Simulation summary

crystal	symmetry	system	method	remark	ΔE_f [eV]
Mg4PtCu	I422	neutral Cu vacancy, 48-atom cell, from the pure elements	r2SCAN+SOC	doubtful: it includes the strain energy of another functional's geometry	0.73
La6BiSb3Te2	P-1, #2	neutral Te vacancy (VTe), 36-atom cell, μ_i = μ_i(pure element)	GGA-PBEsol	-	4.22
magnesium iron rhodium germanide Mg2FeRh4Ge	P4/mmm, #123	neutral Rh on the Mg site (RhMg) (site 2 of 2), 32-atom cell, μ_i = μ_i(pure element)	r²SCAN	-	1.98
NaSeAsS	Cc	neutral As vacancy, 32-atom cell, from the pure elements	GGA-PBEsol	doubtful	1.65
calcium platinum aluminum germanide CaPt2AlGe	P4/nmm, #129	neutral Al vacancy (VAl), 30-atom cell, μ_i = μ_i(pure element)	N12	doubtful: it includes the strain energy of another functional's geometry	2.58
Co3Pt2Ni3	P-4m2	neutral Pt-on-Ni antisite (next to 4 Co, 4 Ni and 4 Pt), 32-atom cell, from the pure elements	r2SCAN+rVV10	doubtful: it includes the strain energy of another functional's geometry	-0.11
HfTi2SiO8	Cmm2, #35	neutral O vacancy (VO) (next to 1 Hf and 2 Ti), 48-atom cell, μ_i = μ_i(pure element)	HSE	-	5.27
AgNi5Se8	I-4m2	neutral Se-on-Ni antisite (4-fold site), 28-atom cell, from the pure elements	DFT-LDA	doubtful: it includes the strain energy of another functional's geometry	0.54
HfTa5N6	P-3m1	neutral N interstitial, 48-atom cell, from the pure elements	GGA-PBEsol	-	3.18
ScSbO4	I4_1md, #109	neutral Sb vacancy (VSb), 24-atom cell, μ_i = μ_i(pure element)	PET-OMat-S (machine-learned potential)	-	12.21
SnGe4S2Se3	R3m, #160	neutral Ge vacancy (VGe) (site 1 of 4), 40-atom cell, μ_i = μ_i(pure element)	PET-OMAD-S (machine-learned potential)	-	0.16
MnFeNi14 intermetallic	P4/mmm, #123	neutral Mn on the Ni site (MnNi) (site 2 of 5), 32-atom cell, μ_i = μ_i(pure element)	GGA-PBEsol	-	-0.35
Ag5Hg4P8Cl5	C2/m	neutral Cu interstitial, 44-atom cell, from the pure elements	r2SCAN+D3(BJ)	doubtful: it includes the strain energy of another functional's geometry	0.97
La2Ru2GeSi	P4mm, #99	neutral Ge on the Si site (GeSi), 24-atom cell, μ_i = μ_i(pure element)	GGA-PBEsol	-	0.31
cadmium zinc telluride Cd3ZnTe4	Pm, #6	neutral Te vacancy (VTe) (site 3 of 4), 32-atom cell, μ_i = μ_i(pure element)	optB86b-vdW	doubtful: it includes the strain energy of another functional's geometry	2.39
magnesium cadmium mercury telluride Mg3Cd2HgTe6	Cm, #8	neutral Cd vacancy (VCd) (site 1 of 2), 36-atom cell, μ_i = μ_i(pure element)	DFT-LDA	doubtful: it includes the strain energy of another functional's geometry	2.92
TiCuAl intermetallic	Amm2, #38	neutral Cu on the Ti site (CuTi) (next to 5 Al, 7 Cu and 4 Ti), 36-atom cell, μ_i = μ_i(pure element)	HSE	doubtful: it includes the strain energy of another functional's geometry	1.21
AgSe2O5	P-1, #2	neutral O vacancy (VO) (site 5 of 5), 32-atom cell, μ_i = μ_i(pure element)	rVV10	-	1.52
InGa5P4As2	Cm	neutral Ga vacancy (site 3 of 5), 36-atom cell, from the pure elements	r²SCAN	-	4.10
TiGa	P-1	neutral Ga interstitial, 32-atom cell, Ti-rich	GGA-PBEsol	doubtful: it relaxed to a cell whose proportions differ from the given one's by over 8%	2.40
α-NbO2	I41/a	neutral Nb vacancy (site 2 of 2), 48-atom cell, Nb-rich	HSE	doubtful: it includes the strain energy of another functional's geometry	3.67
Pb2SSe	P4/mmm	neutral Se vacancy, 32-atom cell, from the pure elements	SCAN	doubtful: it includes the strain energy of another functional's geometry	2.32
Co6Hf2ZrSi6	C2/m	neutral Zr-on-Hf antisite, 30-atom cell, from the pure elements	GGA-PBEsol	-	-0.28
CaSb2F12	-	neutral F vacancy (VF) (site 5 of 6) in a sheet, 30-atom cell, μ_i = μ_i(pure element)	SOGGA	doubtful: it includes the strain energy of another functional's geometry	3.58
YAu8Al4 intermetallic	P-1, #2	neutral Al vacancy (VAl), 26-atom cell, μ_i = μ_i(pure element)	GGA-PBEsol	-	1.33
HfTi2N3	P-1	neutral Ti vacancy (site 2 of 2), 24-atom cell, from the pure elements	r²SCAN	-	3.06
barium scandium iridium oxide BaScIrO6	P312, #149	neutral H interstitial (H_i), 27-atom cell, μ_i = μ_i(pure element)	DFT-LDA	doubtful: it includes the strain energy of another functional's geometry	-1.63
zirconium ruthenium iodide ZrRuI6	P31m, #157	neutral Zr on the I site (ZrI) (site 2 of 2), 24-atom cell, μ_i = μ_i(pure element)	r²SCAN	doubtful: it includes the strain energy of another functional's geometry	2.81
scandium nickel phosphide ScNi2P2	I4/mmm, #139	neutral Ni on the Sc site (NiSc), 25-atom cell, μ_i = μ_i(pure element)	r²SCAN	-	3.55
indium aluminum phosphide InAl3P4	Pm, #6	neutral In on the P site (InP) (site 1 of 4), 32-atom cell, μ_i = μ_i(pure element)	r²SCAN	-	4.01
barium calcium ruthenium oxide BaCaRu2O8	R-3, #148	neutral H interstitial (H_i), 36-atom cell, μ_i = μ_i(pure element)	r²SCAN	-	-0.52
indium aluminum antimonide In3AlSb4	P-1, #2	neutral Sb vacancy (VSb) (next to 2 Al and 4 In), 32-atom cell, μ_i = μ_i(pure element)	WC	doubtful: it includes the strain energy of another functional's geometry	0.71